DFT results

When LiTaOCl₄ in C2/m, monoclinic is calculated with HSE06, the calculated minimum direct band gap is 3.87 eV.
When K₂(ClO₂)(ClO₄) in P2₁/m, monoclinic is calculated with HSE06, the calculated minimum direct band gap is 5.04 eV.
We ran HSEsol on SrMg₂N₂ in P3̄m1, trigonal and found that its calculated minimum direct band gap is 3.03 eV, its crystallographic density Dx is 3.91 g cm⁻³ and its energy relative to competing phases is -34 meV/atom.
When K₄PdSn₄ in P4₂/n, tetragonal is calculated with PBE, the calculated minimum direct band gap is 0.66 eV.